Ge-doped m-ZrO2 (space group P21/c), 3.12 cat.% Ge, with uncompensated O vacancies at 3.12% of O sites, fully relaxed Zr31GeO62 supercell, one special quasi-random structure by r²SCAN (remark: not checked against measurements) => shortest edge length of the pseudo-cubic unit cell 5.150 Å, intermediate pseudocubic lattice parameter 5.220 Å, long-axis lattice parameter of the pseudocubic cell 5.340 Å
gadolinium-doped tetragonal Hf0.5Zr0.5O2 (space group P42/nmc) with Gd on 6.25% of its cation sites and compensating vacancies on 1.56% of its O sites, fully relaxed Hf15Zr15Gd2O63 supercell, one special quasi-random structure by LDA (remark: not checked against measurements) => shortest edge length of the pseudo-cubic unit cell 5.040 Å, intermediate pseudocubic lattice parameter 5.056 Å, long-axis lattice parameter of the pseudocubic cell 5.087 Å
tetragonal (P42/nmc) HfO2 with La on 3.12% of the cation sites, Gd on 3.12% of the cation sites and compensating vacancies on 1.56% of the O sites, stress-free, one quasi-random Hf30LaGdO63 cell by r²SCAN (remark: not checked against measurements; the tetragonal cell is distorted, and is tetragonal only on average) => shortest edge length of the pseudo-cubic unit cell 5.104 Å, intermediate pseudocubic lattice parameter 5.107 Å, long-axis lattice parameter of the pseudocubic cell 5.195 Å
monoclinic HfO2, space group P21/c, doped with magnesium (6.25% of cation sites) and containing 3.12% compensating oxygen vacancies, in-plane lattice fixed to the polar phase's (111) plane at 0% biaxial strain, most stable orientation of this phase, one Hf30Mg2O62 special quasirandom structure by r²SCAN (remark: not checked against measurements; the monoclinic phase is strongly distorted) => shortest edge length of the pseudo-cubic unit cell 5.057 Å, intermediate pseudocubic lattice parameter 5.163 Å, long-axis lattice parameter of the pseudocubic cell 5.373 Å